DFT results

Calculations on wurtzite AlN with 8.33% Fe on the cation sublattice (stress-free, one quasi-random Al44Fe4N48 cell, uniform polarization reversal through the layered hexagonal structure) with r2SCAN+rVV10 (remark: an electronic state is unsure) yield an average displacement of the anions with respect to the cations of 1.181 Å and a path-averaged effective charge of an anion of -2.97 e.
Calculations on the reaction MoOCl3* → MoCl3* + O* on Mo(110) precovered with 23.2 B per nm² (1.12 nm² cell) with optB88-vdW//rev-vdW-DF2 (remark: the same calculation in rev-vdW-DF2 missed its lab check on clean surfaces' barriers; the barrier may be too high, as the path starts above the reactants' lowest state) yield a transition-state energy relative to the adsorbed reactant of 1.03 eV, a TS energy vs. gas-phase reactant of -2.16 eV and a change in apparent activation energy relative to the clean surface, both measured from the gas phase of 2.59 eV.
With RPBE-D3//r2SCAN+rVV10, we obtain for ZrCl₄-adsorbed graphite(0001) (coverage 0.77 per nm², intact) (remark: not checked against measurements) an adsorption energy (negative if bound) of -0.45 eV.
With r2SCAN+rVV10//rev-vdW-DF2, we obtain for adsorbed MoF₅ on tetragonal MoSi₂(112) (Si termination, 6.5 Cl/nm² preadsorbed) (1.24 nm² cell) (remark: the same calculation in rev-vdW-DF2 missed its lab check on clean surfaces; the surface itself rearranges; the layer rearranges into a higher form than its reference, and a lower one may exist; may include a further rebuilding of the surface; it binds differently on the clean surface) a weakening of adsorption relative to the clean surface (positive if weaker) of 1.78 eV.
Calculations on an Ir atom occupying a Sn lattice site in rutile tin dioxide (in its lowest form at each charge) with DD-r2SCAN (remark: the supercell may bias an open shell's anisotropy; not checked against measurements) yield a minimum principal component of the elastic dipole tensor for q = 0 (positive = expansive) of -6.2 eV, a second-largest principal component of the elastic dipole tensor for charge state 0 (positive if the defect expands the lattice) of -4.8 eV and a largest eigenvalue of the defect force-dipole tensor at charge 0 (positive when the defect expands the lattice) of -3.5 eV.
Calculations on the reaction Ti(N(CH3)2)3Cp(g) → TiN(s) + 21/4 C(s) + N2(g) + 23/4 CH4(g) with RPBE//rev-vdW-DF2 (remark: this method missed its lab check, putting depositions too far uphill) yield a ZPE-uncorrected reaction energy (electronic energies only) of -5.72 eV, a Gibbs free energy change at 200 °C for gaseous reactants and products each at 1 bar of -9.69 eV, a Gibbs free energy change at 300 °C for gaseous reactants and products each at 1 bar of -10.42 eV and a Gibbs free energy change at 400 °C for gaseous reactants and products each at 1 bar of -11.12 eV.
With ωB97M-V without VV10//ωB97X-D3(BJ), we obtain for gaseous Ge(MeCp)2 (name: bis(methylcyclopentadienyl)germanium) a μ of 0.63 D.
Calculations on ruthenium (No. 225) (in uniaxial strain normal to (110), lateral lattice held) with DFT-PBEsol (remark: past the first instability in r2SCAN) yield a tensile Cauchy stress σ at a strain of 24% of 55.0 GPa and a tensile Cauchy stress σ at a strain of 27% of 53.7 GPa.
Calculations on the cleavage of one I atom from adsorbed SiBr₂I to form SiBr₂* and I* on the Sc/Si termination of ScSi(010) (axes chosen so that c < a < b) with optB88-vdW//rev-vdW-DF2 (remark: the same calculation in rev-vdW-DF2 missed its lab check; the saddle is mainly another motion than the bond's breaking; further bonds break past the saddle) yield a transition-state energy relative to the adsorbed reactant of 0.08 eV.
With DD-r2SCAN, we obtain for a N interstitial in cubic gallium arsenide (in its lowest form at each charge) a trace of the relaxation volume tensor for q = -1, E_F at the VBM of 10.7 Å^3, a relaxation volume at charge -1, Fermi level at the bottom of the conduction band of -7.4 Å^3, a min. slope of formation energy vs. (001) biaxial tensile strain across orientational variants of the defect, q = -1, E_F = VBM of -116 meV/%, an upper bound over defect orientations of the formation energy change per unit tensile biaxial strain in the (001) plane, charge -1, Fermi level at VBM of 59 meV/%, a minimum ∂E_form/∂ε over orientations, uniaxial tension along [110] with lateral relaxation, charge state -1, Fermi level at E_v of -66 meV/% and a max ∂E_form/∂ε for [110] uniaxial stress, tension positive, maximum taken over orientations, charge state q = -1, ε_F = VBM of 52 meV/%.
With ωB97X-D3(BJ), we obtain for the reactant-side complex (gas-phase insertion, Ta(CH₃)₃Cl₂ + SiHCl → Ta(SiHClCH₃)(CH₃)₂Cl₂) (singlet) a Ta-C bond length (bond that breaks during the reaction) of 2.17 Å, a Mayer bond order of the Ta–C bond broken in the reaction of 1.12, a Ta-Si internuclear distance for the bond formed in going from reactants to products of 3.20 Å, a Ta-Si Mayer bond order (bond formed by the reaction) of 0.21, a Si-C internuclear distance for the bond formed in going from reactants to products of 3.24 Å and a Si-C Mayer bond order (bond formed by the reaction) of 0.02.
With TASK on r2SCAN geometries, we obtain for SrTiO₃ in the cubic Pm-3m structure with 1.23% of the O atoms replaced by Cl (6.2×10²⁰ cm⁻³) (periodic array of neutral dopants, at the undoped r2SCAN lattice, no spin-orbit coupling) (remark: not checked against measurements; forms that distort the whole host were lower) a height of the Fermi level above the conduction band bottom of 0.109 eV.
Calculations on the band of the O-H stretch of weakly hydrogen-bonded OH bonded to Si (2 modes per cell) at the reacting site before the step O-HfCl3* + N2H4 → O-HfCl2(NHNH2)* + HCl (earlier: HfCl4 binds at O-H and loses Cl as HCl) on α-cristobalite SiO₂(101) surface with 4.9 single silanol groups per nm² (1.6 nm² cell) with r2SCAN+rVV10 (remark: such values missed their lab check in r2SCAN+rVV10) yield an ω_harm (lowest mode of the band) of 3776 1/cm and a harmonic wave number of the uppermost mode in the band of 3783 1/cm.
Calculations on Ag on Mo's site in Mo3Al (Pm-3n) (rich limits set by the pure elements or spontaneous vacancies, ignoring other compounds) with RPBE on r2SCAN geometries (remark: not checked against measurements) yield a heat of solution of bulk silver at the Mo-rich limit of 2.39 eV and a heat of solution of bulk silver at the Al-rich limit of 2.08 eV.
Calculations on He migration by the interstitial mechanism in Ni2Al3 (P-3m1) (in the fastest direction, within the (001) plane) with r2SCAN+rVV10 + harmonic transition-state theory on rescaled r2SCAN geometries and vibrations (remark: not checked against measurements) yield a log10 of the diffusion coefficient in m²/s at 100 °C of -37.9, a log10 of the diffusion coefficient in m²/s at 400 °C of -23.2, a log10 of the diffusion coefficient in m²/s at 800 °C of -16.4, a diffusion activation energy Q (from the slope of the Arrhenius plot at 400 °C) of 2.44 eV and a log10 D_0 (D_0 in m²/s, T = 400 °C) of -5.0.
With RPBE, we obtain for a single Ag atom adsorbed at the B step edge (triangular microfacet) of Mg(0001) (remark: the same calculation in r2SCAN+rVV10 missed its lab check on barriers; the adatom is metastable, as it's lower once it enters or rearranges the surface) an energy barrier for adatom hops across the upper terrace of 0.042 eV, an edge-diffusion activation barrier at the lower step edge (hop mechanism) of 0.228 eV, an activation energy for hopping down over the step edge, starting at the upper edge of 0.159 eV, a Schwoebel barrier for hopping over the step edge (descent saddle less terrace saddle) of 0.011 eV, a descent saddle-point energy for the exchange mechanism, relative to the upper-edge adsorption site of 0.052 eV and an ES barrier for descent by exchange, E_saddle(step) − E_saddle(terrace) of -0.095 eV.